Simulation summary

Y3Ge4 (Cmcm) | r2SCAN | maximum ρλ over the transport axes 38.7 ×10⁻¹⁶ Ω m²
tetragonal CuF$_{6}$LiNi (P4$_{2}$nm) | r2SCAN+U | m$_{e}$* 3.20 m0
cubic GaSnZn (F$\bar{4}$3m) | r2SCAN | N(E$_{F}$) 0.36 per eV per atom
tetragonal Pd$_{14}$SnV (P4/mmm) | r2SCAN | average net Bader charge per V atom 1.30 e | average net Bader charge per Pd atom -0.16 e | average net Bader charge per Sn atom 0.95 e